crystal; symmetry; functional; result
KPS₄Sr; #62; r2SCAN+rVV10; "Bader volume averaged over K sites 22.2 Å³; Bader volume averaged over Sr sites 18.6 Å³; Bader volume averaged over P sites 9.8 Å³; Bader volume averaged over S sites 32.2 Å³"
As₄BaPd₆; #187; r²SCAN; "optical reflectivity R at 450 nm 42 %; optical reflectivity R at 550 nm 44 %; optical reflectivity R at 633 nm 53 %; optical reflectivity R at 650 nm 55 %"
NbNi₂Zn₃; #123; r²SCAN; formation energy -0.19 eV per atom
CaF₈LiPu; #5; r²SCAN; formation energy -3.57 eV per atom
Ac₄O₇Rh; #12; r²SCAN; "magnitude of the spin contribution to the rhodium magnetic moment in the presence of SOC 0.59 μ_B; total spin magnetic moment with spin-orbit coupling 0.99 μB per formula unit"
Cr₄F₂₄NbZr₃; #6; r2SCAN+U; formation energy -3.40 eV per atom
CdCu₂MnS₄; #121; r²SCAN; "minimum copper–sulfur bond distance d_min 2.28 Å; minimum manganese–sulfur bond distance d_min 2.30 Å; minimum cadmium–sulfur bond distance d_min 2.54 Å"
TaPt6Cu5; Cmmm; r²SCAN; "imaginary dielectric function ε_2 (interband only) at 3 eV 17; imaginary dielectric function ε_2 (interband only) at 5 eV 6.6"
MoZn6; Fm-3m; r²SCAN; "imaginary dielectric function ε_2 (interband only) at 3 eV 15; imaginary dielectric function ε_2 (interband only) at 5 eV 9.8"
AsBaSe₂; #5; r2SCAN+rVV10; second-order elastic constant C46 0.6 GPa
Ti3RhC2; P63/mmc; r²SCAN; "wavelength of the dip in R(λ) 480 nm; reflectance at the dip minimum 46 %"
LaPd6Au; P4/mmm; r²SCAN; worst-axis ρ_0λ 25.8 ×10⁻¹⁶ Ω m²